We ran r2SCAN on gold at the Σ9 (221)[11̄0] symmetric tilt grain boundary in bcc molybdenum (Mo-site substitution at the loosest site, GB area per solute 0.89 nm²) (remark: this method missed its lab check) and found that its segregation energy ΔE_seg from a bulk Mo substitutional site (negative if bound) is -1.11 eV.
We ran r2SCAN on Ni segregant at the Ta-terminated Mo(110)/WC-type TaN(0001) coincidence interface (1.05 nm² of interface per solute atom, surface cell ratio 15:14, relative rotation 0.4°, residual TaN strain 1.4% / -0.7%) (remark: not checked against measurements; an idealized interface, with no sites tried inside the TaN) and found that its solute segregation energy to the lowest-energy site from a substitutional site in bulk Mo (negative if bound) is -0.51 eV.